DFT results

## shorted metal-ferroelectric-metal structure of Pca2_1 ZrO$_{2}$(111) with Ru(0001) as top and bottom electrodes, 6 cation planes thick, hcp Ru strained to fit the film, abrupt single-domain model, polarization counted from cubic fluorite, polarized from bottom to top, with one O vacancy just above cation plane 5 from the bottom (by its place in the cubic fluorite), on a site that is fourfold in the bulk, one per 46 Å², neutral cell
r2SCAN+rVV10 results
remark: not checked against measurements
relaxed d$_{min}$(vac–Zr): 2.29 Å
relaxed d$_{min}$(vac–O): 2.24 Å